Simulation summary

With r²SCAN+rVV10, we obtain for a Fm-3m TbTe(100)/P63/mmc SrAgP(10-14) stack (remark: this method failed a lab check: work of separation) a work of separation per unit area of 0.896 J/m2.